{"compound": "monoclinic NbW₃Te₈", "space_group": "Pm", "method": "rev-vdW-DF2", "density of states within about 0.4 eV of the Fermi level [states/eV per atom]": 0.347}
{"compound": "Ni2Ag3", "system": "(100) film, about 8 Å thick, with Au for the outermost Ag", "method": "DFT-r2SCAN", "calculated band gap [eV]": 0.0}
{"compound": "ZrTiSi₂", "system": "thin film exposing the (010) face, ~14 Å thick, indexed on the ordered crystal's axes, outermost Zr replaced by Nb", "method": "DFT-PBE", "mean distance to the nearest neighbour [Å]": 2.518, "height between the outermost atoms [Å]": 11.46, "distance from a replaced site to the nearest atom of the rest of the film [Å]": 2.520}
{"compound": "rhombohedral AuCrO₂", "space_group": "R-3m", "method": "revPBE", "largest spin moment on one atom [μB]": 2.723}
{"compound": "orthorhombic FeNiB₂", "space_group": "Pmc2₁", "system": "(010)-oriented surface, 11.7 Å slab", "method": "DFT-PBEsol", "magnetic moment [μB/atom]": 0.2}
{"compound": "D022 vanadium trialuminide", "system": "(100)-oriented surface, 9.4 Å slab", "method": "DFT-r2SCAN", "density of states within about 0.2 eV of the Fermi level [states/eV per atom]": 0.557}
{"compound": "monoclinic GeSiO₄", "space_group": "P2", "method": "DFT-r2SCAN", "static dielectric constant": 5}
{"compound": "LaAu", "space_group": "Cmcm", "system": "(010) surface, 17.0 Å film", "method": "DFT-PBEsol", "work function [eV]": 2.7}
{"compound": "orthorhombic VTaMoNbO₈", "space_group": "Cmm2", "method": "CHGNet 0.3.0 (machine-learned potential)", "shear modulus (Hill average) [GPa]": 45.39, "Young's modulus (Hill average) [GPa]": 123.3, "highest zone-centre vibration of the computed cell [cm⁻¹]": 698.0, "energy of mixing from VTa2NbO8 and VMo2NbO8 in the Cmm2 structure [meV/atom]": -28.25, "Poisson's ratio (Hill average)": 0.358, "longitudinal speed of sound in a polycrystal [km/s]": 5.713}
{"compound": "tetragonal InAl₃As₄", "space_group": "I4/mmm", "system": "(100)-oriented surface, 13.4 Å slab", "method": "DFT (LDA)", "calculated band gap [eV]": 0.0}
{"compound": "GeSiC2", "space_group": "R3m", "system": "(11-20) surface, 9.5 Å film, hydrogen-capped", "method": "HSE06@PBE", "calculated smallest direct gap [eV]": 3.065}
{"compound": "cubic Ba₂ZrSnO₆", "space_group": "Fm-3m", "method": "DFT (LDA)", "electron effective mass [m_e]": 0.45}